- oxidation of the Si–Ge bond in SiGe (modeled by the cluster SiH2(OH)-GeH3) by H2O2 combined with NH3 in aqueous solution, 3 more explicit waters, c(etchant) = 1 mol/L, etchant preassembled, oxidation in multiple steps: ωB97M-V/C-PCM//B3LYP-D4 (remark: this method missed its lab check) complexation free energy at 25 °C (reactant complex minus separated reactants) 22.7 kJ mol⁻¹, ΔG‡(TS1) vs. separated reactants (Si–O formation + H transfer, 25 °C) 41.4 kJ mol⁻¹, Gibbs free energy of the intermediate (adduct) relative to the separated reactants at 25 °C 27.0 kJ mol⁻¹, relative free energy ΔG of transition state 2 (H transfer accompanying Ge–O formation and rupture of Si–Ge and O–O) at 25 °C with the separated reactants taken as zero 45.0 kJ mol⁻¹, relative free energy of the product complex (PC) at 25 °C, with the sum of the isolated reactants set to zero -430.5 kJ mol⁻¹
- the aqueous cleavage of the Si-O bond of Si(OH)3-OC2H5 (a cluster model of deposited SiO2) by water, 3 further explicit waters, in pure water, associative path: ωB97M-V/C-PCM//B3LYP-D4 (remark: this method missed its lab check) complexation free energy at 25 °C (reactant complex minus separated reactants) 9.6 kJ mol⁻¹, free energy of the Si–O bond-forming transition state TS1 relative to the isolated reactants at 25 °C 64.5 kJ mol⁻¹, ΔG(INT1, adduct) at 25 °C relative to separated reactants 61.8 kJ mol⁻¹, Gibbs free energy of the second intermediate (adduct) relative to the separated reactants at 25 °C 102.5 kJ mol⁻¹, relative Gibbs energy of intermediate 3 (adduct, 25 °C, separated reactants = 0) 58.9 kJ mol⁻¹, relative free energy of the product complex (PC) at 25 °C, with the sum of the isolated reactants set to zero 9.6 kJ mol⁻¹
- Nb–N bond cleavage in NbO(OH)2-NHNbO(OH)2 (a cluster model of the oxidized niobium nitride surface) by F⁻ in aqueous solution, 3 additional explicit water molecules, 1 M etchant, pathway in which the metal first binds the incoming group: ωB97M-V/C-PCM//B3LYP-D4 (remark: this method missed its lab check; includes the metal's uptake of water; the metal may hold too few waters; forms with a further bridge, which can be much lower, were left out) complexation free energy at 25 °C (reactant complex minus separated reactants) -101.3 kJ mol⁻¹, free energy of the Nb–F bond-forming transition state TS1 relative to the isolated reactants at 25 °C -92.9 kJ mol⁻¹, G(TS2) − G(separated reactants) for the Nb–N bond-breaking step at 25 °C -108.4 kJ mol⁻¹, relative free energy of the product complex (PC) at 25 °C, with the sum of the isolated reactants set to zero -180.9 kJ mol⁻¹
- NH3-promoted cleavage of the Si-O bond of Si(OH)3-OPO(OH)2 by water in aqueous solution (cluster model of phosphosilicate glass), 3 additional explicit water molecules, 1 M etchant, associative mechanism: LC-ωPBE-D3(BJ)/SMD//B3LYP-D4 (remark: this method missed its lab check) complexation free energy at 25 °C (reactant complex minus separated reactants) -65.0 kJ mol⁻¹, ΔG‡(TS1) vs. separated reactants (Si–O formation + H transfer, 25 °C) -16.7 kJ mol⁻¹, Gibbs free energy of the intermediate (adduct) relative to the separated reactants at 25 °C -21.0 kJ mol⁻¹, relative free energy of the product complex (PC) at 25 °C, with the sum of the isolated reactants set to zero -59.3 kJ mol⁻¹
- Si–Si bond cleavage in the silicon cluster model SiH3-SiH3 by HF in water, 2 additional explicit water molecules, 1 M etchant, associative mechanism: r2SCAN-D4/SMD//B3LYP-D4 (remark: this method missed its lab check) complexation free energy at 25 °C (reactant complex minus separated reactants) 28.6 kJ mol⁻¹, Gibbs free energy of the first transition state (Si-F bond formation and 2 H transfers) relative to the separated reactants at 25 °C 109.6 kJ mol⁻¹, Gibbs free energy of the intermediate (adduct) relative to the separated reactants at 25 °C 102.9 kJ mol⁻¹, ΔG‡ measured from the separated reactants at 25 °C (TS2: Si–Si scission and H transfer) 108.4 kJ mol⁻¹, relative free energy of the product complex (PC) at 25 °C, with the sum of the isolated reactants set to zero -53.3 kJ mol⁻¹
- the aqueous cleavage of the Zr-O bond of Zr(OH)3-OZr(OH)3 (a cluster model of ZrO2) by HF, 1 further explicit water, etchant at 1 mol/L, a path on which the metal first binds the new group: PBE0-D3(BJ)/SMD//B3LYP-D4 (remark: this method missed its lab check; includes the metal's uptake of water; the metal may hold too few waters; forms with a further bridge, which can be much lower, were left out) complexation free energy at 25 °C (reactant complex minus separated reactants) -15.1 kJ mol⁻¹, ΔG‡(TS1) vs. separated reactants (Zr–F formation + H transfer, 25 °C) -5.4 kJ mol⁻¹, ΔG of the first intermediate (bond unbroken, new non-aqua ligand on the metal) vs. separated reactants at 25 °C -63.3 kJ mol⁻¹, relative free energy of the second transition structure (H transfer) at 25 °C, with the sum of the isolated reactants set to zero -17.3 kJ mol⁻¹, second-intermediate free energy referenced to the free reactants (bond not yet broken, entering group other than water bonded to the metal, 25 °C) -56.4 kJ mol⁻¹, relative free energy of the product complex (PC) at 25 °C, with the sum of the isolated reactants set to zero -27.9 kJ mol⁻¹
- H3PO4 cleavage of the Si-O bond in Si(CH2OH)(OH)2-OSiH3, a cluster model of a low-k film or silane monolayer, in aqueous solution, 3 additional explicit water molecules, 1 M etchant, associative mechanism: PBE0-D3(BJ)/SMD//B3LYP-D4 (remark: this method missed its lab check) complexation free energy at 25 °C (reactant complex minus separated reactants) 0.9 kJ mol⁻¹, ΔG(INT1, adduct) at 25 °C relative to separated reactants 42.0 kJ mol⁻¹, relative free energy of the second transition structure (H transfer) at 25 °C, with the sum of the isolated reactants set to zero 58.2 kJ mol⁻¹, Gibbs free energy of the second intermediate (adduct) relative to the separated reactants at 25 °C 56.3 kJ mol⁻¹, ΔG‡ for Si-O bond cleavage via TS3 measured from the separated reactants at 25 °C 59.7 kJ mol⁻¹, relative free energy of the product complex (PC) at 25 °C, with the sum of the isolated reactants set to zero 18.2 kJ mol⁻¹
- aqueous Si-N scission with F⁻ as the etching species (SiF3-N(CH3)2 cluster for SiCN), 3 additional explicit water molecules, 1 M etchant, associative mechanism: ωB97M-V/C-PCM//B3LYP-D4 (remark: this method missed its lab check) complexation free energy at 25 °C (reactant complex minus separated reactants) 46.4 kJ mol⁻¹, ΔG(INT1, adduct) at 25 °C relative to separated reactants -16.1 kJ mol⁻¹, Gibbs free energy of the second intermediate (adduct) relative to the separated reactants at 25 °C 7.6 kJ mol⁻¹, relative Gibbs energy of intermediate 3 (adduct, 25 °C, separated reactants = 0) -79.1 kJ mol⁻¹, Gibbs free energy of the fourth transition state (Si-N bond cleavage) relative to the separated reactants at 25 °C -44.3 kJ mol⁻¹, relative free energy of the product complex (PC) at 25 °C, with the sum of the isolated reactants set to zero -81.2 kJ mol⁻¹
- H3PO4-mediated hydrolysis of the Si-O bond in the Si(C6H5)(OH)2-OSiH3 cluster (low-k film or silane monolayer model) in aqueous solution, 3 additional explicit water molecules, 1 M etchant, associative mechanism: LC-ωPBE-D3(BJ)/SMD//B3LYP-D4 (remark: this method missed its lab check) complexation free energy at 25 °C (reactant complex minus separated reactants) 22.2 kJ mol⁻¹, free energy of the Si–O bond-forming transition state TS1 relative to the isolated reactants at 25 °C 72.4 kJ mol⁻¹, ΔG(INT1, adduct) at 25 °C relative to separated reactants 61.3 kJ mol⁻¹, Gibbs free energy of the second intermediate (adduct) relative to the separated reactants at 25 °C 80.5 kJ mol⁻¹, relative free energy of the product complex (PC) at 25 °C, with the sum of the isolated reactants set to zero 34.3 kJ mol⁻¹
- aqueous HO2⁻ etch step that breaks the Ta-O bond of the Ta2O5 model cluster TaO(OH)2-OTaO(OH)2 but not the etchant's O-O bond, 3 additional explicit water molecules, 1 M etchant, pathway in which the metal first binds the incoming group: PBE0-D3(BJ)/SMD//B3LYP-D4 (remark: this method missed its lab check; includes the metal's uptake of water; the metal may hold too few waters; forms with a further bridge, which can be much lower, were left out) complexation free energy at 25 °C (reactant complex minus separated reactants) -105.7 kJ mol⁻¹, free energy of the Ta–O bond-forming transition state TS1 relative to the isolated reactants at 25 °C -96.8 kJ mol⁻¹, ΔG of the first intermediate (bond unbroken, new non-aqua ligand on the metal) vs. separated reactants at 25 °C -107.3 kJ mol⁻¹, relative free energy of the second transition structure (H transfer) at 25 °C, with the sum of the isolated reactants set to zero -101.4 kJ mol⁻¹, second-intermediate free energy referenced to the free reactants (bond not yet broken, entering group other than water bonded to the metal, 25 °C) -128.6 kJ mol⁻¹, free-energy change from the separated reactants to the third intermediate at 25 °C (scissile bond intact, incoming non-water group coordinated to the metal) -146.6 kJ mol⁻¹
- cleavage of the In–O bond by HBr in water for the In(OH)2(H2O)-OIn(OH)2(H2O) cluster model of In2O3, with 3 extra waters treated explicitly, 1 mol L⁻¹ preassembled etchant, metal first coordinates the incoming group: ωB97M-V/SMD//B3LYP-D4 (remark: this method missed its lab check; includes the metal's uptake of water; the metal may hold too few waters; forms with a further bridge, which can be much lower, were left out) complexation free energy at 25 °C (reactant complex minus separated reactants) -107.2 kJ mol⁻¹
- attack of OH⁻(aq) that breaks the Zr–O bond of ZrF3-OSi(OH)3 (a cluster representing zirconium silicate), 1 M etchant, +3 explicit H2O, hydrolytic cleavage: LC-ωPBE-D3(BJ)/SMD//B3LYP-D4 (remark: this method missed its lab check; includes the metal's uptake of water; the metal may hold too few waters; forms with a further bridge, which can be much lower, were left out) complexation free energy at 25 °C (reactant complex minus separated reactants) -117.4 kJ mol⁻¹, free energy change from the separate reactants to the Zr-O bond-breaking transition state at 25 °C -73.0 kJ mol⁻¹, relative free energy of the product complex (PC) at 25 °C, with the sum of the isolated reactants set to zero -96.6 kJ mol⁻¹
- HF-promoted aqueous hydrolysis of SiCl2(OH)-Cl at the Si-Cl bond, 3 additional explicit water molecules, 1 M etchant, associative mechanism: r2SCAN-D4/SMD//B3LYP-D4 (remark: this method missed its lab check) complexation free energy at 25 °C (reactant complex minus separated reactants) 9.4 kJ mol⁻¹
- aqueous Si-Si bond cleavage of Si(OH)2-Si by water with H3PO4 assisting, ten-atom silicon cage capped with H, edge site, as on the (100) face (cluster model), 3 additional explicit water molecules, 1 M etchant, associative mechanism: r2SCAN-D4/SMD//B3LYP-D4 (remark: this method missed its lab check) complexation free energy at 25 °C (reactant complex minus separated reactants) 10.3 kJ mol⁻¹, free energy of the Si–O bond-forming transition state TS1 relative to the isolated reactants at 25 °C 66.9 kJ mol⁻¹, ΔG(INT1, adduct) at 25 °C relative to separated reactants 61.5 kJ mol⁻¹, ΔG‡ measured from the separated reactants at 25 °C (TS2: Si–Si scission and H transfer) 76.3 kJ mol⁻¹, G_rel of intermediate 2 after bond scission and attachment of a new group to the center (25 °C, reference: separated reactants) 63.6 kJ mol⁻¹, ΔG(separated reactants → H-transfer TS3) at 25 °C 53.7 kJ mol⁻¹
- aqueous cleavage of the Sc-N bond of Sc(OH)2(H2O)-NHSc(OH)2(H2O) (a cluster model of ScN) by H2O2 (keeping its O-O bond), 3 additional explicit water molecules, 1 M etchant, pathway in which the metal first binds the incoming group: ωB97M-V/SMD//B3LYP-D4 (remark: this method missed its lab check; includes the metal's uptake of water; the metal may hold too few waters; forms with a further bridge, which can be much lower, were left out) complexation free energy at 25 °C (reactant complex minus separated reactants) -70.4 kJ mol⁻¹, ΔG‡(TS1) vs. separated reactants (Sc–O formation + H transfer, 25 °C) -39.3 kJ mol⁻¹, relative free energy of the pre-cleavage intermediate carrying a new non-aqua ligand on the metal (25 °C, sum of isolated reactants set to zero) -90.3 kJ mol⁻¹, ΔG‡ of the second TS (Sc–N scission with H transfer, 25 °C) measured from the separated reactants -34.1 kJ mol⁻¹, relative free energy of the product complex (PC) at 25 °C, with the sum of the isolated reactants set to zero -144.6 kJ mol⁻¹
- the aqueous cleavage of the Nb-O bond of NbO(OH)2-ONbO(OH)2 (a cluster model of Nb2O5) by HF, 3 further explicit waters, etchant at 1 mol/L, a path on which the metal first binds the new group: ωB97M-V/SMD//B3LYP-D4 (remark: this method missed its lab check; includes the metal's uptake of water; the metal may hold too few waters; forms with a further bridge, which can be much lower, were left out) complexation free energy at 25 °C (reactant complex minus separated reactants) -26.4 kJ mol⁻¹, ΔG‡(TS1) vs. separated reactants (Nb–F formation + H transfer, 25 °C) -15.5 kJ mol⁻¹, relative free energy of the pre-cleavage intermediate carrying a new non-aqua ligand on the metal (25 °C, sum of isolated reactants set to zero) -67.5 kJ mol⁻¹, G(TS2) − G(separated reactants) for the Nb–O bond-breaking step at 25 °C -30.3 kJ mol⁻¹, relative free energy of the product complex (PC) at 25 °C, with the sum of the isolated reactants set to zero -40.0 kJ mol⁻¹
- hydrolytic cleavage of the silicon–oxygen bond of the low-k organosilicate model compound Si(CH3)2(OH)-OH by H3O⁺ in aqueous acid, 3 additional explicit water molecules, 1 M etchant, associative mechanism: ωB97M-V/C-PCM//B3LYP-D4 (remark: this method missed its lab check; probably too high, as the hydronium must stay beside the bond) complexation free energy at 25 °C (reactant complex minus separated reactants) 25.7 kJ mol⁻¹, Gibbs free energy of the intermediate (adduct) relative to the separated reactants at 25 °C 71.5 kJ mol⁻¹, relative free energy of the product complex (PC) at 25 °C, with the sum of the isolated reactants set to zero 25.0 kJ mol⁻¹
- the aqueous cleavage of the Al-N bond of Al(OH)2(H2O)-NHAl(OH)2(H2O) (a cluster model of AlN) by oxalic acid, 3 further explicit waters, etchant at 1 mol/L, a path on which the metal first binds the new group: PBE0-D3(BJ)/SMD//B3LYP-D4 (remark: this method missed its lab check; includes the metal's uptake of water; the metal may hold too few waters; forms with a further bridge, which can be much lower, were left out) complexation free energy at 25 °C (reactant complex minus separated reactants) -41.7 kJ mol⁻¹, free energy of the Al–O bond-forming transition state TS1 relative to the isolated reactants at 25 °C -2.6 kJ mol⁻¹, ΔG of the first intermediate (bond unbroken, new non-aqua ligand on the metal) vs. separated reactants at 25 °C -54.6 kJ mol⁻¹, second-intermediate free energy referenced to the free reactants (bond not yet broken, entering group other than water bonded to the metal, 25 °C) -97.6 kJ mol⁻¹, ΔG‡ for Al-N bond cleavage via TS3 measured from the separated reactants at 25 °C -21.0 kJ mol⁻¹, relative free energy of the product complex (PC) at 25 °C, with the sum of the isolated reactants set to zero -129.1 kJ mol⁻¹
- Si–O bond cleavage in Si(OH)F2-OSi(OH)3 (a cluster model of SiO2) by H2F3⁻ in aqueous solution, 3 additional explicit water molecules, 1 M etchant, associative mechanism: ωB97M-V/SMD//B3LYP-D4 (remark: this method missed its lab check) complexation free energy at 25 °C (reactant complex minus separated reactants) -5.9 kJ mol⁻¹, free energy of the Si–F bond-forming transition state TS1 relative to the isolated reactants at 25 °C 16.0 kJ mol⁻¹, ΔG(INT1, adduct) at 25 °C relative to separated reactants -10.6 kJ mol⁻¹, relative free energy of the second transition structure (H transfer) at 25 °C, with the sum of the isolated reactants set to zero 0.1 kJ mol⁻¹, Gibbs free energy of the second intermediate (adduct) relative to the separated reactants at 25 °C -15.6 kJ mol⁻¹, Gibbs free energy of TS3 (Si–F bond formation with H transfer) relative to the separated reactants at 25 °C 12.2 kJ mol⁻¹
- Si(CH3)2(OH)-OSi(OH)3 (cluster model of a low-k organosilicate) undergoing aqueous Si-O bond cleavage by HO2⁻ that retains its O-O bond, 3 additional explicit water molecules, 1 M etchant, associative mechanism: ωB97M-V/SMD//B3LYP-D4 (remark: this method missed its lab check) complexation free energy at 25 °C (reactant complex minus separated reactants) -19.3 kJ mol⁻¹, ΔG‡(TS1) vs. separated reactants (Si–O formation + H transfer, 25 °C) 39.5 kJ mol⁻¹, Gibbs free energy of the intermediate (adduct) relative to the separated reactants at 25 °C 25.6 kJ mol⁻¹, G(TS2) − G(separated reactants) for the Si–O bond-breaking step at 25 °C 42.7 kJ mol⁻¹, relative free energy of the product complex (PC) at 25 °C, with the sum of the isolated reactants set to zero -0.2 kJ mol⁻¹
- cleavage of the Zn–Te bond by HF in water for the Zn(OH)(H2O)2-TeH cluster model of ZnTe, 3 additional explicit water molecules, 1 M etchant, pathway in which the metal first binds the incoming group: ωB97M-V/C-PCM//B3LYP-D4 (remark: this method missed its lab check; includes the metal's uptake of water; the metal may hold too few waters) complexation free energy at 25 °C (reactant complex minus separated reactants) -38.7 kJ mol⁻¹, free energy of the Zn–F bond-forming transition state TS1 relative to the isolated reactants at 25 °C -19.3 kJ mol⁻¹, relative free energy of the pre-cleavage intermediate carrying a new non-aqua ligand on the metal (25 °C, sum of isolated reactants set to zero) -45.1 kJ mol⁻¹, relative free energy of the product complex (PC) at 25 °C, with the sum of the isolated reactants set to zero -9.0 kJ mol⁻¹
- the aqueous cleavage of the Si-N bond of Si(OH)3-NH2 (a cluster model of silicon nitride) by H3PO4, no further explicit waters, etchant at 1 mol/L, associative path: DLPNO-CCSD(T)/CBS//B3LYP-D4 plus ωB97M-V/SMD solvation (remark: this method missed its lab check) complexation free energy at 25 °C (reactant complex minus separated reactants) -13.8 kJ mol⁻¹, free energy of the Si–O bond-forming transition state TS1 relative to the isolated reactants at 25 °C -4.3 kJ mol⁻¹, Gibbs free energy of the intermediate (adduct) relative to the separated reactants at 25 °C -42.4 kJ mol⁻¹, G(TS2) − G(separated reactants) for the Si–N bond-breaking step at 25 °C -19.8 kJ mol⁻¹, relative free energy of the product complex (PC) at 25 °C, with the sum of the isolated reactants set to zero -80.6 kJ mol⁻¹
- cleavage of the Si-N bond in SiF3-N(SiH3)2 (a Si3N4 model cluster) by aqueous F⁻, 4 additional explicit water molecules, 1 M etchant, associative mechanism: LC-ωPBE-D3(BJ)/SMD//B3LYP-D4 (remark: this method missed its lab check) complexation free energy at 25 °C (reactant complex minus separated reactants) 36.5 kJ mol⁻¹, ΔG(INT1, adduct) at 25 °C relative to separated reactants -24.5 kJ mol⁻¹, G_rel(TS2) at 25 °C (Si–O bond making, isolated reactants = 0) -1.5 kJ mol⁻¹, Gibbs free energy of the second intermediate (adduct) relative to the separated reactants at 25 °C -18.6 kJ mol⁻¹, relative free energy of TS3 (3 H transfers, 25 °C, isolated reactants = 0) 21.4 kJ mol⁻¹, relative Gibbs energy of intermediate 3 (adduct, 25 °C, separated reactants = 0) -33.8 kJ mol⁻¹
- Ga-O bond breaking by H2O2(aq), without O-O scission, in Ga2O3 modeled as a GaF2(H2O)-OGa(OH)2(H2O) cluster, 3 additional explicit water molecules, 1 M etchant, pathway in which the metal first binds the incoming group: r2SCAN-D4/SMD//B3LYP-D4 (remark: this method missed its lab check; includes the metal's uptake of water; the metal may hold too few waters; forms with a further bridge, which can be much lower, were left out) complexation free energy at 25 °C (reactant complex minus separated reactants) -43.1 kJ mol⁻¹, ΔG‡(TS1) vs. separated reactants (Ga–O formation + H transfer, 25 °C) -20.1 kJ mol⁻¹, relative free energy of the pre-cleavage intermediate carrying a new non-aqua ligand on the metal (25 °C, sum of isolated reactants set to zero) -37.6 kJ mol⁻¹, G(TS2) − G(separated reactants) for the Ga–O bond-breaking step at 25 °C -4.9 kJ mol⁻¹, relative free energy of the product complex (PC) at 25 °C, with the sum of the isolated reactants set to zero -22.1 kJ mol⁻¹
- Zr–O bond cleavage in Zr(OH)3-OZr(OH)3 (a cluster model of ZrO2) by H2PO4⁻ in aqueous solution, 3 additional explicit water molecules, 1 M etchant, pathway in which the metal first binds the incoming group: r2SCAN-D4/SMD//B3LYP-D4 (remark: this method missed its lab check; includes the metal's uptake of water; the metal may hold too few waters; forms with a further bridge, which can be much lower, were left out) complexation free energy at 25 °C (reactant complex minus separated reactants) -73.3 kJ mol⁻¹, ΔG‡(TS1) vs. separated reactants (Zr–O formation + H transfer, 25 °C) -68.7 kJ mol⁻¹, second-intermediate free energy referenced to the free reactants (bond not yet broken, entering group other than water bonded to the metal, 25 °C) -86.0 kJ mol⁻¹, ΔG‡ for Zr-O bond cleavage via TS3 measured from the separated reactants at 25 °C -68.4 kJ mol⁻¹, relative free energy of the product complex (PC) at 25 °C, with the sum of the isolated reactants set to zero -97.0 kJ mol⁻¹
- the aqueous cleavage of the Si-N bond of Si(OH)3-N(CH3)SiH3 (a cluster model of SiCN) by HF2⁻, 3 further explicit waters, etchant at 1 mol/L, associative path: ωB97M-V/C-PCM//B3LYP-D4 (remark: this method missed its lab check) complexation free energy at 25 °C (reactant complex minus separated reactants) 3.2 kJ mol⁻¹, free energy of the Si–F bond-forming transition state TS1 relative to the isolated reactants at 25 °C 56.6 kJ mol⁻¹, Gibbs free energy of the intermediate (adduct) relative to the separated reactants at 25 °C -0.2 kJ mol⁻¹, G(TS2) − G(separated reactants) for the Si–N bond-breaking step at 25 °C 3.6 kJ mol⁻¹, relative free energy of the product complex (PC) at 25 °C, with the sum of the isolated reactants set to zero -35.2 kJ mol⁻¹
- Ge-Ge bond oxidation of GeH(GeH3)2-GeH3 (germanium cluster model) by peracetic acid with HF in aqueous solution, microsolvated by 3 additional waters, 1 M etchant with its components preassociated, oxidation in a single step: PBE0-D3(BJ)/SMD//B3LYP-D4 (remark: this method missed its lab check) complexation free energy at 25 °C (reactant complex minus separated reactants) 13.9 kJ mol⁻¹, Gibbs free energy of activation from the separated reactants, 2 × Ge–O formed, Ge–Ge and O–O broken, H transferred, T = 25 °C 126.9 kJ mol⁻¹, relative free energy of the product complex (PC) at 25 °C, with the sum of the isolated reactants set to zero -319.5 kJ mol⁻¹
- Si-C bond rupture in the Si(OH)3-C6H5 model cluster by HF(aq), representing a pristine or plasma-processed low-k film, extra explicit H2O: 3, etchant: 1 mol/L, pathway: direct, no adduct: PBE0-D3(BJ)/SMD//B3LYP-D4 (remark: this method missed its lab check) complexation free energy at 25 °C (reactant complex minus separated reactants) 6.6 kJ mol⁻¹, Gibbs free energy change from the isolated reactants to the first transition state, which involves hydrogen transfer, at 25 °C 115.3 kJ mol⁻¹, ΔG of the pre-cleavage intermediate measured from the separated reactants at 25 °C 95.5 kJ mol⁻¹, Gibbs energy of the second transition state relative to the separated reactants (Si-F forms and Si-C breaks, 25 °C) 124.7 kJ/mol, relative free energy of the product complex (PC) at 25 °C, with the sum of the isolated reactants set to zero -93.3 kJ mol⁻¹
- oxidation in aqueous solution of the Si-Si bond in SiF-Si at a corner atom of a ten-silicon-atom cage capped with H, mimicking a (111) face, by H2O2 together with HF, 3 more explicit waters, c(etchant) = 1 mol/L, etchant preassembled, oxidation in multiple steps: ωB97M-V/SMD//B3LYP-D4 (remark: this method missed its lab check) complexation free energy at 25 °C (reactant complex minus separated reactants) 22.6 kJ mol⁻¹, ΔG‡(TS1) vs. separated reactants (Si–O formation + H transfer, 25 °C) 74.5 kJ mol⁻¹, TS2 free energy relative to the sum of the isolated reactants (Si-O forms as Si-Si and O-O break with H transfer, T = 25 °C) 84.8 kJ mol⁻¹, relative free energy of the product complex (PC) at 25 °C, with the sum of the isolated reactants set to zero -480.4 kJ mol⁻¹
- Si-C bond of Si(OH)3-CF3 cleaved by water in aqueous solution (a cluster model of an as-made or plasma-treated low-k film), associative reaction in pure water with 3 more waters included explicitly: ωB97M-V/SMD//B3LYP-D4 (remark: this method missed its lab check) complexation free energy at 25 °C (reactant complex minus separated reactants) 5.3 kJ mol⁻¹, free energy of the Si–O bond-forming transition state TS1 relative to the isolated reactants at 25 °C 22.4 kJ mol⁻¹, Gibbs free energy of the intermediate (adduct) relative to the separated reactants at 25 °C 17.7 kJ mol⁻¹, relative Gibbs energy of TS2 at 25 °C (Si-C cleavage and 2 H transfers, separated reactants = 0) 91.7 kJ mol⁻¹, relative free energy of the product complex (PC) at 25 °C, with the sum of the isolated reactants set to zero -103.1 kJ mol⁻¹
- aqueous reaction Si(OH)3-NHSiH3 + HF2⁻ (Si–N scission, SiN_x cluster model), 2 additional explicit water molecules, 1 M etchant, associative mechanism: ωB97M-V/SMD//B3LYP-D4 (remark: this method missed its lab check) complexation free energy at 25 °C (reactant complex minus separated reactants) 5.3 kJ mol⁻¹, free energy of the Si–F bond-forming transition state TS1 relative to the isolated reactants at 25 °C 41.0 kJ mol⁻¹, ΔG(INT1, adduct) at 25 °C relative to separated reactants 23.2 kJ mol⁻¹, G_rel of the 2nd TS (2 H transfers, T = 25 °C, zero at isolated reactants) 54.4 kJ mol⁻¹, Gibbs free energy of the second intermediate (adduct) relative to the separated reactants at 25 °C 5.0 kJ mol⁻¹, ΔG‡ for Si-N bond cleavage via TS3 measured from the separated reactants at 25 °C 9.3 kJ mol⁻¹
- the aqueous cleavage of the Si-O bond of Si(CH2CH2CF3)(OH)2-OSiH3 (a cluster model of a low-k film or a silane's monolayer) by HF, 3 further explicit waters, etchant at 1 mol/L, associative path: ωB97M-V/C-PCM//B3LYP-D4 (remark: this method missed its lab check) complexation free energy at 25 °C (reactant complex minus separated reactants) 28.4 kJ mol⁻¹, ΔG‡(TS1) vs. separated reactants (Si–F formation + H transfer, 25 °C) 71.2 kJ mol⁻¹, ΔG(INT1, adduct) at 25 °C relative to separated reactants 63.8 kJ mol⁻¹, Gibbs free energy of the second intermediate (adduct) relative to the separated reactants at 25 °C 48.3 kJ mol⁻¹, relative free energy of the product complex (PC) at 25 °C, with the sum of the isolated reactants set to zero 15.9 kJ mol⁻¹